DFT results

Within LDA, a neutral V$_\text{O}$ center (site 5 of 7) in GaScGeSiO$_7$ (space group P1) (33-atom simulation cell, with respect to the elemental phases) (remark: doubtful: it includes the strain energy of another functional's geometry) is found to have a formation energy of 4.32 eV.
SnZnO$_3$ (space group Ibam) was studied in PBEsol (remark: doubtful: it includes the strain energy of another functional's geometry), where its ΔH$_f$ equals -1.35 eV/atom.
Within PBEsol, the (11-20) surface of Cd5S2SeTe2 (space group R3m) (6.5 Å film) is found to have an E$_{vac}$ − E$_{CBM}$ of 4.02 eV.
Within PBE, a (110)-oriented surface of RuVSi (space group F$\bar{4}$3m) (film thickness 8.0 Å) is found to have an electron work function of 3.85 eV.
Within r2SCAN+SOC, a (001) film of Au$_2$Pd (~12 Å thick, outermost Au replaced by Cu) is found to have a mean density of states in a window of roughly ±0.2 eV centred on E$_F$ of 0.361 states/eV per atom.
A (110)-oriented surface of L10 FeNi (film thickness 5.2 Å) was studied in PBEsol, where its mean density of states in a window of roughly ±0.2 eV centred on E$_F$ equals 1.028 states/eV per atom, its spin polarization near E$_F$ equals -57.96 % and its max. atomic spin moment m$_s$ equals 2.923 Bohr magnetons.
Within PBE, NbTaSb$_2$O$_{10}$ (space group P1) is found to have a ΔH$_f$ of -2.03 eV/atom.
N substituting for C (next to 3 Si and 1 V) in Ta2VSi3C6 (space group P3m1) (4.17% N) was studied in r2SCAN+D3(BJ)-ATM (remark: doubtful), where its total magnetization of the cell equals 3.373 Bohr magnetons.